Crystal, Space group, Case, Theory, Result, experimental value
Al3 N2 P1, No. 156, -, HSE06, electronic DOS in a window of about ±0.2 eV centered on the Fermi energy 0.042 states/eV per atom, -
Si3 Ti2, No. 194, -, HSE06, electronic DOS in a window of about ±0.2 eV centered on the Fermi energy 0.326 states/eV per atom, -
Al1 Cu1 Ti1, No. 194, -, TPSS, electronic DOS in a window of about ±0.2 eV centered on the Fermi energy 0.951 states/eV per atom, -
Si1 Ti1 Y1, No. 129, -, HSE06, electronic DOS in a window of about ±0.2 eV centered on the Fermi energy 0.742 states/eV per atom, -
L12 MnPt3, No. 221, (110) plane strained biaxially by +1.6%, WC, electronic DOS in a window of about ±0.2 eV centered on the Fermi energy 0.829 states/eV per atom; avg. Fermi velocity v_F 4.007 10⁵ m/s; spin polarization ratio near the Fermi energy 23.09 %; maximum site-projected spin moment 3.808 μ_B, "unstrained MnPt3 (Cu3Au type, Pm-3m): ordered moment 3.6 μB (for Mn, 77 K, atomically ordered)"
Ge3 Pb2, No. 74, -, LDA, electronic DOS in a window of about ±0.2 eV centered on the Fermi energy 0.142 states/eV per atom, -
Sr2PtZn, R3m, -, r²SCAN, electronic DOS in a window of about ±0.2 eV centered on the Fermi energy 0.566 states/eV per atom; avg. Fermi velocity v_F 5.182 10⁵ m/s; Drude plasma energy ħω_p averaged over directions 3.824 eV; free-carrier plasma energy in the ab plane 3.909 eV; Drude ħω_p (c-axis component) 3.647 eV; direction-averaged ρλ 20.66 10⁻¹⁶ Ω m², -
Sr2MgZn, P4/mmm, -, LDA, electronic DOS in a window of about ±0.2 eV centered on the Fermi energy 0.767 states/eV per atom; avg. Fermi velocity v_F 4.197 10⁵ m/s, -